1. SrCa₂BiN (P4/mmm), vacancy on the Sr sublattice: DD-RSH-CAM (remark: further charges may be stable) acceptor ionization energy (0/−) 0.00 eV, (0/−) acceptor level below the conduction band 0.83 eV, (−/2−) double acceptor level above the valence band 0.02 eV, (−/2−) double acceptor level below the conduction band 0.82 eV